{"compound": "SnPt2Se6", "system": "point defect In_Sn in a sheet, 1 in 4", "method": "PBEsol", "remark": "doubtful", "net spin moment of the cell [μB]": 0.497, "largest spin moment on one atom [μB]": 0.035}
{"compound": "ordered Mg0.5Cd0.5S0.5Se0.5", "space_group": "Cm", "system": "point defect Cu_Mg (next to 1 S and 3 Se), 1 in 8", "method": "HSE06", "remark": "doubtful", "net spin moment of the cell [μB]": 1}
{"compound": "RbCrSnSe4", "space_group": "Pm", "system": "neutral point defect V_Se (site 1 of 4), 28-atom cell", "method": "r2SCAN", "remark": "doubtful: the moment doesn't fit the electron count, so bands are partly filled on this k-mesh", "net spin moment of the cell [μB]": 10.5, "largest spin moment on one atom [μB]": 3.160}
{"compound": "Mg2MnI6", "system": "neutral point defect V_Mn in a sheet, 36-atom cell", "method": "optPBE-vdW", "net spin moment of the cell [μB]": 13, "largest spin moment on one atom [μB]": 4.117}
{"compound": "InCuFe2Se4", "space_group": "I-42m", "system": "point defect Cd_In, 1 in 4", "method": "r2SCAN", "remark": "doubtful", "net spin moment of the cell [μB]": 0.002, "largest spin moment on one atom [μB]": 3.360}
{"compound": "ordered In0.875Ga0.125Se", "system": "neutral point defect V_In (site 3 of 3) in a sheet, 32-atom cell", "method": "HSE06", "remark": "doubtful", "net spin moment of the cell [μB]": 0.000, "largest spin moment on one atom [μB]": 0.000}
{"compound": "SiO2", "space_group": "Ibam", "system": "vanadium at the silicon position (site 2 of 2), 1 in 12", "method": "SOGGA", "net spin moment of the cell [μB]": 0.999, "largest spin moment on one atom [μB]": 0.898}
{"compound": "zinc-blende ZnS", "space_group": "F-43m", "system": "Au substituting for Zn, 3.7% Au", "method": "TM", "net spin moment of the cell [μB]": 0.998, "largest spin moment on one atom [μB]": 0.232}
{"compound": "stannite-type Cu2CdSnSe4", "system": "point defect Ru_Cu, 1 in 8", "method": "r2SCAN", "remark": "doubtful", "net spin moment of the cell [μB]": 2.926, "largest spin moment on one atom [μB]": 1.655}
{"compound": "ordered In0.4Ga0.6N", "space_group": "Imm2", "system": "neutral point defect V_Ga (site 2 of 2), 30-atom cell", "method": "LDA", "remark": "doubtful: the moment doesn't fit the electron count, so bands are partly filled on this k-mesh", "net spin moment of the cell [μB]": 2.83, "largest spin moment on one atom [μB]": 0.471}
{"compound": "CaGa4O7", "space_group": "C2/c", "system": "point defect Pd_Ga (site 1 of 2), 6.25% Pd", "method": "PBEsol", "net spin moment of the cell [μB]": 1, "largest spin moment on one atom [μB]": 0.449}
{"compound": "BaNiO3", "space_group": "P63mc", "system": "point defect P_Ni, 16.7% P", "method": "PBEsol+U", "net spin moment of the cell [μB]": 1}
{"compound": "orthorhombic LaTaO4", "system": "point defect Pd_Ta, 25% Pd", "method": "HSE06", "net spin moment of the cell [μB]": 1}
{"compound": "Li2EuGeS4", "space_group": "I-42m", "system": "point defect Cd_Li, 1 in 8", "method": "HSE06", "remark": "doubtful", "net spin moment of the cell [μB]": 27.25, "largest spin moment on one atom [μB]": 6.711}
{"compound": "HfZr3S6Se2", "space_group": "P2/m", "system": "Ta substituting for Zr (site 3 of 3), 1 in 6", "method": "r2SCAN+D3(BJ)", "remark": "doubtful: the moment doesn't fit the electron count, so bands are partly filled on this k-mesh", "net spin moment of the cell [μB]": 0.557, "largest spin moment on one atom [μB]": 0.246}
{"compound": "CaMg8Y3", "space_group": "P3m1", "system": "Ti substituting for Y (next to 3 Ca, 12 Mg and 1 Y), 1 in 9", "method": "BLYP", "remark": "doubtful", "net spin moment of the cell [μB]": 2.462}
{"compound": "LaY2Sc3O9", "space_group": "P1", "system": "point defect Ca_Y (site 1 of 2), 1 in 4", "method": "MS2", "net spin moment of the cell [μB]": 1, "largest spin moment on one atom [μB]": 0.529}
{"compound": "MgCrO4", "space_group": "C2/m", "system": "point defect P_O (site 3 of 5), 1 in 32", "method": "LDA", "net spin moment of the cell [μB]": 2.988, "largest spin moment on one atom [μB]": 0.880}
{"compound": "zircon-type ScVO4", "space_group": "I41/amd", "system": "Li substituting for Sc, 1 in 6", "method": "HSE06", "remark": "doubtful", "net spin moment of the cell [μB]": 2}
{"compound": "BaMnPF", "space_group": "P4/nmm", "system": "neutral point defect V_F, 32-atom cell", "method": "HSEsol", "net spin moment of the cell [μB]": 31.5, "largest spin moment on one atom [μB]": 3.564}
{"compound": "In3AlN4", "space_group": "P3m1", "system": "Sn substituting for Al (site 2 of 2), 25% Sn", "method": "rev-vdW-DF2", "remark": "doubtful", "net spin moment of the cell [μB]": 0.115, "largest spin moment on one atom [μB]": 0.033}
{"compound": "wurtzite AlN", "system": "point defect Mn_Al, 1 in 36", "method": "LDA", "net spin moment of the cell [μB]": 4, "largest spin moment on one atom [μB]": 3.662}
{"compound": "InNiO3", "space_group": "R3c", "system": "point defect Sn_Ni, 1 in 8", "method": "HISS", "remark": "doubtful", "net spin moment of the cell [μB]": 8}
{"compound": "Mn2SCl2", "space_group": "C2/m", "system": "neutral point defect V_Mn, 30-atom cell", "method": "OFR2", "net spin moment of the cell [μB]": 3, "largest spin moment on one atom [μB]": 4.358}
{"compound": "Mg3Nb6O11", "space_group": "P-3m1", "system": "Pb substituting for Nb, 1 in 12", "method": "PBEsol", "remark": "doubtful: the moment doesn't fit the electron count, so bands are partly filled on this k-mesh", "net spin moment of the cell [μB]": 0.539, "largest spin moment on one atom [μB]": 0.057}
{"compound": "Tl2CrFeF6", "space_group": "I4/mmm", "system": "neutral Fe interstitial, 30-atom cell", "method": "PBEsol+U", "remark": "doubtful: the moment doesn't fit the electron count, so bands are partly filled on this k-mesh", "net spin moment of the cell [μB]": 26.89, "largest spin moment on one atom [μB]": 3.737}
{"compound": "thortveitite (Sc2Si2O7)", "system": "point defect Ir_Si, 1 in 8", "method": "r2SCAN+D3(BJ)", "net spin moment of the cell [μB]": 1, "largest spin moment on one atom [μB]": 0.463}
{"compound": "CoPt3", "space_group": "Pm-3m", "system": "point defect Ni_Pt, 1 in 24", "method": "r2SCAN+rVV10", "remark": "doubtful", "net spin moment of the cell [μB]": 24.94}
{"compound": "ZnMn2SnO6", "space_group": "R3", "system": "point defect Se_O (3-fold site), 1 in 24", "method": "LDA", "net spin moment of the cell [μB]": 32, "largest spin moment on one atom [μB]": 4.136}
{"compound": "MgVO3", "space_group": "Cmcm", "system": "point defect C_O (4-fold site), 1 in 18", "method": "PBEsol", "net spin moment of the cell [μB]": 4, "largest spin moment on one atom [μB]": 0.744}
{"compound": "Co2TiO4", "space_group": "Imma", "system": "neutral point defect Ti_Co (4-fold site), 28-atom cell", "method": "r2SCAN", "remark": "not the ground state; doubtful", "net spin moment of the cell [μB]": 19}
{"compound": "Cu2HgSnTe4", "space_group": "I-42m", "system": "point defect Mn_Sn, 1 in 4", "method": "LDA", "remark": "doubtful: the moment doesn't fit the electron count, so bands are partly filled on this k-mesh", "net spin moment of the cell [μB]": 3.236, "largest spin moment on one atom [μB]": 4.115}